DFT results

Within r2SCAN+rVV10, CrMn4S5 in #82 is found to have a D_calc of 3.47 g/cm3, a formation energy ΔE_cp relative to the most competing phases of 76 meV per atom and a cohesion energy of 4.29 eV atom⁻¹.
SnSrN2 in #122 was studied in GGA-PBE, where its D_calc equals 5.56 g/cm3, its formation energy ΔE_cp relative to the most competing phases equals 59 meV per atom and its cohesion energy equals 4.15 eV atom⁻¹.
Within r2SCAN meta-GGA, Ta3C2N in #166 is found to have a formation energy of -0.87 eV atom⁻¹.
Mn3Ba2As3F in #166 was studied in r2SCAN+rVV10, where its formation energy equals -1.45 eV atom⁻¹.
Cd3Au2RhHo3 in #189 was studied in r2SCAN meta-GGA, where its D_calc equals 11.33 g/cm3, its formation energy ΔE_cp relative to the most competing phases equals 18 meV per atom and its DOS at the Fermi level equals 0.84 per eV per atom.
Within r2SCAN meta-GGA, WPdBa2O6 in #139 (ISPIN = 1) is found to have a theoretical energy band gap of 0.78 eV.
Within r2SCAN with spin-orbit coupling, TlAlSBr2 in P212121 is found to have a spin splitting at the top of the valence band with the r2SCAN meta-GGA of 5 meV, a CB-edge spin splitting Δ_c from r2SCAN of 9 meV, a r²SCAN conduction-band-edge Rashba constant of 0.08 eV Å, a fraction of the CBM spin texture along a single axis (r2SCAN) of 72 % and a r2SCAN VBM valley splitting of 0.000 meV.
Cs3Mo2Br3Cl6 in R3m was studied in r2SCAN+U+rVV10, where its formation energy equals -1.69 eV atom⁻¹.